First-principles data

HSE06 gives the silver gold gallium antimonide Ag2Au6Ga2Sb in Cm a theoretical band gap of 0.0 eV.
vdW-DF2 gives a (100)-oriented slab of calcium palladium nickel phosphide CaPdNiP2 (thickness ≈ 8 Å) a density of states within about 0.2 eV of the Fermi level of 0.432 states/eV per atom.
r2SCAN+D3(BJ)+SOC gives a two-dimensional crystal of Hf3Zr2S4Se6 in Cm (1 monolayer) a hole mass (harmonic mean over directions) of 0.208 m_e.
MS1 predicts that the (11-20) facet of BaSrIrGa intermetallic in R3m (8.7 Å thick film) has a work function of 2.6 eV.